DFT results

compound & case & functional & result \\
\hline
Ni3Sn-type ZrNi₃ & - & DFT-PBE & density of states within about 0.2 eV of the Fermi level 0.264 states/eV per atom \\
TiAl3-type NbGa₃ & -1.5% equibiaxial strain in (001) & DFT (LDA) & density of states within about 0.2 eV of the Fermi level 0.159 states/eV per atom; mean Fermi velocity 3.882 10⁵ m/s; energy relative to the unstrained cell 8.235 meV/atom; mean in-plane stress, positive in tension -6.012 GPa \\